Computed values

Compound & Symmetry & Case & Functional & Remark & Result & experiment \\
\hline
LuGaO3 & Cm, No. 8 & - & PBEsol & - & crystal density 5.968 g cm⁻³; average nearest-neighbor distance 1.881 Å; lattice parameter along the a axis 5.631 Å; lattice parameter b 10.69 Å; c-axis lattice parameter 5.478 Å; β angle of the conventional unit cell 98.77 ° & LuGaO3 (phase not stated): density 8.8 g/cm³ \\
TaInSe2 & P-6m2, No. 187 & +4.5% shear strain between [0001] and [1-100] & optB88-vdW & - & electronic DOS in a window of about ±0.2 eV centered on the Fermi energy 0.447 states/eV per atom; mean magnitude of the group velocity on the Fermi surface 4.451 10⁵ m/s; energy difference ΔE with respect to the unstrained lattice 0.712 meV/atom; shear stress 0.192 GPa & - \\
Zn2HgTe3 & Imm2, No. 44 & - & PET-OMat-S (machine-learned potential) & - & lowest zone-center optical phonon frequency (negative if imaginary) 30.87 cm^-1 & - \\
SnS2 (tin disulfide) & Pa-3, No. 205 & - & PBE+D3(BJ) & - & atomic volume 21.0 A^3/atom & - \\
Al2SeS & - & sheet & optB88-vdW & - & computed bandgap energy 2.19 eV & - \\
Cu2SnPd & P-6m2, No. 187 & - & PET-OMat-S (machine-learned potential) & - & atomic volume 17.2 A^3/atom & - \\
AlB3N4 & Imm2, No. 44 & - & PBE+D3(BJ) & - & atomic volume 10.3 A^3/atom & - \\
ordered LiI0.5Br0.5 & P4/mmm, No. 123 & - & revPBE & - & computed lowest direct band-gap energy E_dir 4.591 eV & - \\
Zn3STe2 & P3m1, No. 156 & - & PET-OMAD-S+D3(BJ) (machine-learned potential) & - & shear modulus (VRH average) 25.64 GPa; Hill Young's modulus E_H 67.36 GPa; C11 100.5 GPa; C12 41.47 GPa; C13 36.59 GPa; C33 111.8 GPa & - \\
phosgenite-type Pb2CO3Br2 & - & at 2.5 GPa & LAK & - & directional harmonic mean hole mass ⟨1/m_h*⟩⁻¹ 0.815 m0 & - \\
FeInO2Cl2 & - & isolated sheet & PBEsol & - & computed bandgap energy 0.00 eV & - \\
GaNbTe4 & P2/m, No. 10 & - & LDA & doubtful: it includes the strain energy of another functional's geometry & formation energy -0.23 eV/atom & - \\
CaCu3Zn2 & Cmmm & -2% biaxial strain in the (010) plane & PBE & - & d_max from Cu to its first coordination shell 2.614 Å & - \\
InAlO3 & I4/mcm, No. 140 & on the lattice of YAlO3 & PBE & - & computed bandgap energy 0.59 eV & - \\
TaWCrC & P-6m2 & - & LDA & - & electronic DOS in a window of about ±0.4 eV centered on the Fermi energy 0.767 states/eV per atom; energy measured from that of the P-3m1 ordering with an unlike-pair fraction of 0% -1.725 meV/atom & - \\
Ir2Ni2SiGe3 & Pm, No. 6 & +2% biaxial strain in the (001) plane & PBE & - & computed bandgap energy 0.00 eV & - \\